DFT results

Within r2SCAN+rVV10, BuOH adsorbed on Co(0001), with a full layer of H in fcc hollows (coverage 1.19 per nm², intact) is found to have a Bader charge on the adsorbate (net, positive for electron loss) of -0.02 e, a work function shift upon adsorption of -0.23 eV and an absolute Hirshfeld spin moment of the adsorbate of 0.00 μB.

MoF6 adsorbed on bare amorphous InGaZnO4 (coverage 0.86 per nm², intact) was studied in r2SCAN+rVV10 (remark: partly dissociated, with a bond stretched by over 18%; one small patch, and a learned potential made the glass; a bond of the surface opens), where its Bader charge on the adsorbate (net, positive for electron loss) equals -0.58 e and its adsorption-induced vacuum level shift equals 0.39 eV.

Within r2SCAN+rVV10, BCl3/a-Si2N2O (surface groups per nm²: 1.7 NH2, 3.4 OH, 3.4 NH) (molecular adsorbate, areal density 0.85 nm⁻²) (remark: one small patch, and a learned potential made the glass; the surface is metastable, as it has a lower form; a bond of the surface opens) is found to have a Bader charge on the adsorbate (net, positive for electron loss) of -0.01 e and an adsorption-induced vacuum level shift of 1.19 eV.

Cl2 on the (101) surface of α-cristobalite SiO2 carrying 4.9 Si–CH3 groups per nm² (molecular adsorbate, areal density 0.61 nm⁻²) was studied in r2SCAN+rVV10 (remark: at best metastable, as a reacted form is lower in r2SCAN+rVV10), where its Bader charge on the adsorbate (net, positive for electron loss) equals -0.03 e and its adsorption-induced vacuum level shift equals 0.11 eV.

EtI adsorbed on β-Si3N4(0001) with 6.0 F and 6.0 NH per nm² (coverage 0.67 per nm², intact) was studied in r2SCAN+rVV10, where its Bader charge on the adsorbate (net, positive for electron loss) equals 0.06 e and its adsorption-induced vacuum level shift equals -0.20 eV.

Within r2SCAN+rVV10, Hf(NEt2)4 adsorbed on hydroxylated α-Al2O3(0001), with 15.3 bridging OH per nm² (molecular adsorbate, areal density 0.73 nm⁻²) is found to have a Bader charge on the adsorbate (net, positive for electron loss) of 0.01 e and an adsorption-induced vacuum level shift of -0.14 eV.

O atom adsorbed on Ir(111) at a CH precoverage of 5.8 nm⁻² (lateral cell area: 1.03 nm²) was studied in rev-vdW-DF2, where its Bader charge on the adsorbate (net) equals -0.76 e, its adsorbate-induced work function change equals 0.08 eV and its highest harmonic vibrational frequency of the adsorbate equals 502 cm-1.

Within rev-vdW-DF2, WO(OH) on Si-terminated tetragonal WSi2(112) (remark: some starts fell apart, so it may be short-lived) is found to have a Bader charge on the adsorbate (net) of -0.69 e, an adsorption-induced work function shift Δφ for a surface area of 1.24 nm² per adsorbate of -0.09 eV and a highest harmonic vibrational frequency of the adsorbate of 3724 cm-1.

Within rev-vdW-DF2, the SiHF adsorbate on the Si termination of hexagonal MoSi2(10-11) is found to have a Bader charge on the adsorbate (net) of -0.02 e, an adsorption-induced work function shift Δφ for a surface area of 1.07 nm² per adsorbate of 0.12 eV and a highest harmonic vibrational frequency of the adsorbate of 2109 cm-1.

Within rev-vdW-DF2, Rh(cod)Cp adsorbed on Rh(111) precovered with 1.3 (Cp) per nm² (1.57 nm² cell, cod: 1,5-cyclooctadiene) is found to have a Bader charge on the adsorbate (net) of 0.00 e, an adsorbate-induced work function change of -0.79 eV and a highest harmonic vibrational frequency of the adsorbate of 3112 cm-1.

HCl adsorbate on the clean (110) surface of molybdenum (molecular adsorbate, areal density 0.89 nm⁻²) was studied in r2SCAN+rVV10 (remark: at best metastable, as a reacted form is lower in r2SCAN+rVV10), where its Bader charge on the adsorbate (net, positive for electron loss) equals -0.02 e and its work function shift upon adsorption equals -0.42 eV.

Within r2SCAN+rVV10, SiMe3(OH) adsorbed on bare Ru(0001) (molecular adsorbate, areal density 0.99 nm⁻²) is found to have a Bader charge on the adsorbate (net, positive for electron loss) of 0.00 e and a work function shift upon adsorption of -1.16 eV.

Within r2SCAN+rVV10, H2 adsorbed on fluorinated rutile TiO2(110), with 5.2 terminal F and 5.2 bridging F per nm² (coverage 0.87 per nm², intact) (remark: the surface is metastable, as it has a lower form) is found to have a Bader charge on the adsorbate (net, positive for electron loss) of 0.01 e and an adsorption-induced vacuum level shift of -0.01 eV.

Ni(cyclo[C(CHCH3)CHCHCHCH])(EtCp) adsorbed on Si-terminated NiSi2(111) was studied in rev-vdW-DF2, where its Bader charge on the adsorbate (net) equals -1.02 e, its adsorption-induced work function shift Δφ for a surface area of 1.54 nm² per adsorbate equals -0.58 eV and its highest harmonic vibrational frequency of the adsorbate equals 3145 cm-1.

Within rev-vdW-DF2, Ta(HI)(NH) on N-terminated ε-TaN(10-11) is found to have a Bader charge on the adsorbate (net) of -0.25 e, an adsorption-induced work function shift Δφ for a surface area of 1.12 nm² per adsorbate of -0.56 eV and a highest harmonic vibrational frequency of the adsorbate of 3331 cm-1.

Within rev-vdW-DF2, SiH3SiH2SiH2/NiSi(111) with mixed Ni/Si termination is found to have a Bader charge on the adsorbate (net) of 0.00 e, an adsorption-induced work function shift Δφ for a surface area of 1.16 nm² per adsorbate of -0.28 eV and a highest harmonic vibrational frequency of the adsorbate of 2143 cm-1.

SiMe2(NMe2)2 adsorbed on W(110), with half a layer of O in threefold hollows (2×1) (molecular adsorbate, areal density 0.88 nm⁻²) was studied in r2SCAN+rVV10, where its Bader charge on the adsorbate (net, positive for electron loss) equals 0.27 e and its work function shift upon adsorption equals -1.32 eV.

GaMe3 adsorbed on Si(111), with one Cl on each top Si atom (coverage 0.87 per nm², intact) was studied in r2SCAN+rVV10, where its Bader charge on the adsorbate (net, positive for electron loss) equals 0.01 e and its adsorption-induced vacuum level shift equals 0.03 eV.

SiFCH3/CoSi2(111) (Si-terminated) was studied in rev-vdW-DF2, where its Bader charge on the adsorbate (net) equals 0.20 e, its adsorption-induced work function shift Δφ for a surface area of 1.12 nm² per adsorbate equals -0.26 eV and its highest harmonic vibrational frequency of the adsorbate equals 3037 cm-1.

AlH2 adsorbed on Al-terminated RuAl(100) was studied in rev-vdW-DF2, where its Bader charge on the adsorbate (net) equals -0.92 e, its adsorption-induced work function shift Δφ for a surface area of 1.07 nm² per adsorbate equals 0.56 eV and its highest harmonic vibrational frequency of the adsorbate equals 1245 cm-1.

Within rev-vdW-DF2, the cyclic adsorbate CH2CH2CHCHCH on the Si termination of TiSi(210) (lattice constants a > c > b) is found to have a Bader charge on the adsorbate (net) of -0.60 e, an adsorption-induced work function shift Δφ for a surface area of 0.97 nm² per adsorbate of -0.65 eV and a highest harmonic vibrational frequency of the adsorbate of 3111 cm-1.

butanal adsorbed on bare TiN(100) (molecular adsorbate, areal density 0.86 nm⁻²) was studied in r2SCAN+rVV10, where its Bader charge on the adsorbate (net, positive for electron loss) equals -1.00 e and its work function shift upon adsorption equals 0.42 eV.

Within r2SCAN+rVV10, trisilylamine adsorbed on Si0.5Ge0.5(100), with OH on each dimer's Si and H on its Ge, on alternate sides of the row (molecular adsorbate, areal density 0.82 nm⁻²) (remark: one random arrangement of the alloy) is found to have a Bader charge on the adsorbate (net, positive for electron loss) of 0.00 e and an adsorption-induced vacuum level shift of 0.13 eV.

Within rev-vdW-DF2, CH2C adsorbate on IrSi(011) with Si termination, indexed with axes b < a < c is found to have a Bader charge on the adsorbate (net) of -0.67 e, an adsorption-induced work function shift Δφ for a surface area of 1.57 nm² per adsorbate of -0.21 eV and a highest harmonic vibrational frequency of the adsorbate of 3027 cm-1.